DFT results

RPBE//rev-vdW-DF2 predicts that CH$_2$CHCH$_2$/CoSi$_2$(110), Co/Si-terminated surface (1.21 nm² cell) (remark: not checked against measurements; lies above a mixture of thinner and denser layers in rev-vdW-DF2) has an average formation energy per adsorbate with respect to CH$_4$ and H$_2$ gases, 4.1 adsorbates/nm² of 3.76 eV and an average formation energy per adsorbate with respect to CH$_4$ and H$_2$ gases, 5.8 adsorbates/nm² of 4.09 eV. r²SCAN+rVV10//rev-vdW-DF2 predicts that an adlayer of CH3C on Ru(0001) (1.02 nm² cell) has an average formation energy per adsorbate with respect to CH$_4$ and H$_2$ gases, 1.0 adsorbates/nm² of 0.89 eV, an average formation energy per adsorbate with respect to CH$_4$ and H$_2$ gases, 2.9 adsorbates/nm² of 0.94 eV, an average formation energy per adsorbate with respect to CH$_4$ and H$_2$ gases, 3.9 adsorbates/nm² of 0.97 eV, an average formation energy per adsorbate with respect to CH$_4$ and H$_2$ gases, 5.9 adsorbates/nm² of 1.05 eV, an average formation energy per adsorbate with respect to CH$_4$ and H$_2$ gases, 6.9 adsorbates/nm² of 1.08 eV and an average formation energy per adsorbate with respect to CH$_4$ and H$_2$ gases, 7.9 adsorbates/nm² of 1.11 eV.